First-principles data

hydroxylated m-HfO2(001) [7.6 bridging OH nm⁻², 3.8 OH nm⁻² → F], 1.05 nm² cell by r2SCAN+rVV10 (remark: from a provisional projection) → mean F-Hf ICOHP for added fluorine bonded to 2 Hf -3.89 eV, ICOBI_avg (F–Hf) for added F with 2 F–Hf bonds 0.39